Compound; Space group; Functional; Result
TiV3O8; Cm, no. 8; DFT (PBE); "mean nearest-neighbour (NN) distance of vanadium for a coordination number of 5 1.908 angstrom; mean nearest-neighbour (NN) distance of titanium for a coordination number of 5 1.924 angstrom"
Ta2VNbO10; Amm2, no. 38; DFT (PBE); mean nearest-neighbour (NN) distance of vanadium for a coordination number of 5 1.833 angstrom
TiVO4; P2_1/m, no. 11; DFT (PBEsol); mean nearest-neighbour (NN) distance of vanadium for a coordination number of 5 1.851 angstrom